K2CdSiTe4 (space group I-42m, tetragonal), +3.6% shear strain between [110] and [001] / GGA-PBEsol (remark: doubtful) / mean electronic dielectric constant ε∞: 7.377 / static refractive index n(0) averaged over directions: 2.716
TaWTi2C4 (space group P3m1, trigonal) / r2SCAN+SOC / E_form: -0.3 eV/atom
Sr2PBr (space group I41/amd, tetragonal) / GLLB-SC / computed electronic band gap: 3.1 eV
Ga4In2N2SbAs3 (space group P1, triclinic) / vdW-DF3-opt2 (remark: doubtful: it includes the strain energy of another functional's geometry) / E_form: -0.2 eV/atom
RuRh2In (space group Fm-3m, cubic) / GGA-PBEsol / E_form: 0.2 eV/atom
LiSnBr3 (space group P21/m, monoclinic) / SevenNet-0 (machine-learned potential) / E_form: -1.2 eV/atom
ZrTi2Pd3Si3 (space group P3m1) / SCAN+rVV10 / E_form: -0.8 eV/atom
Sn2Pb2STe2Se (space group Pm, monoclinic) / r2SCAN+rVV10 / electron band mass: 0.22 mₑ